Crystal & Symmetry & System & Functional & Remark & Surface energy [J/m^2] & experimental value \\
\hline
orthorhombic MgZn$_4$S$_4$Se(100) & Imm2, orthorhombic & 7.7 Å thick & HSE06 & - & 0.46 & - \\
face-centered cubic aluminium(001) & - & 6.0 Å thick & rSCAN & doubtful: it includes the strain energy of another functional's geometry & 1.06 & Al (Fm-3m): mean surface energy = 1.14 J/m² (at 23-32% of melting temperature, possibly oxidized surface, void annealing) \\
tetragonal La$_5$P$_4$S(001) & I4/mmm, tetragonal & 14.9 Å thick & r2SCAN+SOC & doubtful: it includes the strain energy of another functional's geometry & 0.71 & - \\
tetragonal Pt$_8$In(001) & I4/mmm, tetragonal & 5.9 Å thick & HSE06 & doubtful: it includes the strain energy of another functional's geometry & 1.90 & - \\
tetragonal Sr$_2$CuO$_2$ClI(100) & I4mm, tetragonal & 7.9 Å thick & HISS & doubtful: it includes the strain energy of another functional's geometry & 0.70 & - \\
orthorhombic Co$_2$Pd$_2$Ni$_3$(010) & Imm2, orthorhombic & 8.8 Å thick & SOGGA & doubtful: it includes the strain energy of another functional's geometry & 2.61 & - \\
tetragonal CaAuBi$_2$(100) & I4/mmm, tetragonal & 11.7 Å thick & PBEsol & - & 0.59 & - \\
ZrTiPd2 & P4/mmm & (110) surface, 13.0 Å film & r2SCAN & - & 1.62 & - \\
tetragonal InSb (indium monoantimonide) & P4$_2$/mnm, tetragonal & (110) face, 8.4 Å thick & GAM & doubtful: it includes the strain energy of another functional's geometry & 0.63 & - \\
orthorhombic Rh$_4$Ni(001) & Immm, orthorhombic & 13.2 Å thick & PET-OMat-S (machine-learned potential) & - & 2.32 & - \\
MnP-type nickel monosilicide(001) & - & 11.0 Å thick & r2SCAN & - & 2.03 & - \\
monoclinic Bi$_2$InS$_4$Cl(010) & C2/m, monoclinic & 3.9 Å thick & SevenNet-l3i5 (machine-learned potential) & - & 0.14 & - \\
CsKPt2O4 & Amm2 & (010) surface, 7.6 Å film & r2SCAN & - & 0.17 & - \\
monoclinic BaCF(010) & C2/m, monoclinic & 4.3 Å thick & HSE06 & - & 0.45 & - \\
orthorhombic CdZnO$_2$(010) & Pna2$_1$, orthorhombic & 13.7 Å thick & PBEsol & - & 0.92 & - \\
Hf3RhCo2Al3 & P-62m & (10-10) surface, 5.9 Å film & r2SCAN & - & 2.41 & - \\
monoclinic IrCo$_2$Cu$_2$Al$_5$(010) & C2/m, monoclinic & 4.0 Å thick & SevenNet-0 (machine-learned potential) & - & 1.53 & - \\
WTiO4 & I41md & (110) surface, 11.9 Å film & PET-OMAD-S (machine-learned potential) & - & 1.08 & - \\
trigonal YScSb$_2$(11-20) & P-3m1, trigonal & 12.6 Å thick & HSEsol & doubtful: it includes the strain energy of another functional's geometry & 1.09 & - \\
Hf4NiSn & P4/mcc & (101) surface, 4.2 Å film & r2SCAN+rVV10 & - & 1.91 & - \\
orthorhombic UFeSi(010) & Pnma, orthorhombic & 7.7 Å thick & MACE-MPA-0 (machine-learned potential) & - & 1.71 & - \\
Sr2Ni3 & Immm & (100) surface, 4.2 Å film & LDA & doubtful: it includes the strain energy of another functional's geometry & 1.09 & - \\
Sc4RhAu2Ag & R-3m & (11-20) surface, 7.1 Å film & SevenNet-0 (machine-learned potential) & - & 0.84 & - \\
orthorhombic Ti$_2$NbMo$_3$(010) & Amm2, orthorhombic & 8.7 Å thick & LDA & doubtful: it includes the strain energy of another functional's geometry & 2.80 & - \\
hexagonal NiGe (nickel monogermanide) & P6/mmm, hexagonal & (10-10) face, 10.0 Å thick & PET-OMat-S (machine-learned potential) & - & 1.30 & - \\
PdSe & P42/mmc & (101) surface, 12.7 Å film & PBEsol & - & 0.54 & - \\
Ru2PtNiAl4 & P4mm & (110) surface, 4.3 Å film & MACE-MPA-0 (machine-learned potential) & - & 1.82 & - \\
tetragonal SrAu$_2$P(100) & I-4m2, tetragonal & 4.3 Å thick & HSE06 & doubtful: it includes the strain energy of another functional's geometry & 0.75 & - \\
orthorhombic CuSn$_2$(001) & Pnma, orthorhombic & 17.6 Å thick & LDA & - & 0.54 & - \\
monoclinic SrMn$_2$F$_6$(010) & C2/m, monoclinic & 4.1 Å thick & HSE06 & not the ground state & 0.38 & - \\
tetragonal CaPd$_2$GaGe(100) & P4/nmm, tetragonal & 8.3 Å thick & vdW-DF-cx & doubtful: it includes the strain energy of another functional's geometry & 1.27 & - \\
cubic KSrRhH$_6$(110) & F-43m, cubic & 10.8 Å thick & r2SCAN & - & 0.44 & - \\